DFT results

crystal & symmetry & functional & result \\
\hline
Na$_2$CrAsO$_7$C & P2$_1$/m, no. 11 & r2SCAN+U & average Na Bader charge 0.90 e; average Cr Bader charge 1.91 e; average C Bader charge 2.37 e; average As Bader charge 2.85 e; average O Bader charge -1.28 e \\
MnPd9Bi2 & P4/mmm & r2SCAN meta-GGA & N_3d(E$_F$) of Mn in states/(eV·Mn atom) 0.078; N_4d(E$_F$) of Pd in states/(eV·Pd atom) 0.19; N_6s(E$_F$) of Bi in states/(eV·Bi atom) 0.017; N_6p(E$_F$) of Bi in states/(eV·Bi atom) 0.21 \\